Calculated properties

Zn_Ru substitution at the Σ3 (111)[1-10] STGB in CsCl-type RuAl (1.62 solute atoms/nm²) was studied in r²SCAN (remark: not checked against measurements), where its minimum E_seg with respect to an equivalent bulk RuAl site (negative if bound) equals -0.08 eV.